Calculated properties

Formula	Theory	Remark	log10 k_fwd (s⁻¹) at 200 °C	log10 k_fwd (s⁻¹) at 300 °C	log10 k_fwd (s⁻¹) at 400 °C	300 °C reverse rate constant per site at unit coverages, log10(k/s⁻¹)
the reaction Mo(PF3)2* → Mo(PF3)* + PF3* on Mo(110)	harmonic transition-state theory on rev-vdW-DF2	this method missed its lab check on barriers; only an estimate, as no saddle converged	8.1	8.8	9.3	11.9
surface reaction CH3CNC_ads → CH2CNC_ads + H_ads on single-crystal Ru(0001)	harmonic transition-state theory on RPBE//rev-vdW-DF2	-	8.9	9.5	10.0	8.2